Computed values

Ca5AgAl2 [I4/mcm] was studied in DFT-r2SCAN, where its unscreened plasma energy of free electrons equals 2.46 eV, its least unscreened plasma energy over polarisations equals 2.33 eV, its lowest plasmon equals 10.32 eV, its plasmonic quality −ε1/ε2 at 633 nm equals 0.99, its sunlight absorbed by an opaque piece equals 31 % and its daylight through a 10 nm film equals 43 %. NiV2Te2O10 [P-1, no. 2] was studied in r²SCAN+U, where its mean spins with what they induce (Ni) equals 2 μB.